Formula	Space group	System	Theory	Remark	Result
AgInSn	Pmc21	-	hybrid DFT (HSE06)	doubtful: it includes the strain energy of another functional's geometry	enthalpy of formation 0.04 eV per atom
MgHgZnSe3	P3m1	-	DFT-PBEsol	-	cell volume per atom 25.7 A^3/atom
ScBr2I	Cmcm	-	OFR2	-	computed bandgap energy 1.58 eV
NiAs-type NbS	-	ε_biax = +3% in the (10-10) plane, all other strains zero	HISS	-	lowest ω_opt(Γ) (< 0 if imaginary) 135.2 1/cm